Calculated properties

formula	case	theory	remark	reaction enthalpy at 298 K [eV]
reaction Cu(P(CH3)3)Cp(g) + 1/2 CH3CH(CH3)OH(g) → Cu(s) + CpH(g) + P(CH3)3(g) + 1/2 CH3C(CH3)O(g)	-	CCSD(T) with measured sublimation enthalpies	-	0.57
reaction of Ni(CH2CHCH2)2(g) with 11 AlH(CH3)2(g) to give NiAl3(s), 2 Al(CH2CHCH2)(CH3)2(g), 6 Al(CH3)3(g) and 11/2 H2(g)	-	ωB97M-V with measured sublimation enthalpies and rev-vdW-DF2's formation energy of the solid	this method missed its lab check	-7.64
reaction Ni(acac)2(g) + 3 O2(g) → Ni(s) + 10 CO(g) + 7 H2(g)	acac: acetylacetonate	ωB97M-V with measured sublimation enthalpies	this method missed its lab check	-3.34
the reaction WCl6(g) + 2 (CH3)2NNH2(g) → W(s) + 2 CH3NCH2(g) + N2(g) + 6 HCl(g)	-	CCSD(T) with measured sublimation enthalpies	-	-0.20